Na3Sn2ClF6 in R-3c, no. 167, electron trapped by its own lattice distortion by DFT (r2SCAN) -> self-trapping energy 0.79 eV, energy level below the conduction band minimum 2.06 eV, distortion energy E_dist 1.27 eV
RbSb2Po4 in P-1, no. 2, electron trapped by its own lattice distortion by r²SCAN+rVV10 (remark: no self-trapped carrier was found) -> self-trapping energy 0.00 eV
CuInZrSe3 in Cmcm, no. 63, hole self-trapping by DFT (r2SCAN) (remark: no self-trapped carrier was found) -> self-trapping energy 0.00 eV
AgC6F5 in Cmcm, self-trapped hole by r²SCAN+rVV10 (remark: no self-trapped carrier was found) -> self-trapping energy 0.00 eV
K3Cd2SbO6 in C2/m, no. 12, hole self-trapping by DFT (r2SCAN) -> self-trapping energy 0.38 eV, energy level above the valence band maximum 0.99 eV, distortion energy E_dist 0.61 eV, migration barrier 0.06 eV
Ba3Si2B6O16 in P-1, no. 2, electron trapped by its own lattice distortion by DFT (r2SCAN) (remark: the carrier may be free) -> self-trapping energy 1.58 eV, energy level below the conduction band minimum 4.42 eV, distortion energy E_dist 2.84 eV
Ag2ZnSiTe4 in I-4, self-trapped electron by r²SCAN+rVV10 (remark: no self-trapped carrier was found) -> self-trapping energy 0.00 eV
Y3Au3Sb4 in I-43d, no. 220, hole self-trapping by DFT (r2SCAN) (remark: no self-trapped carrier was found) -> self-trapping energy 0.00 eV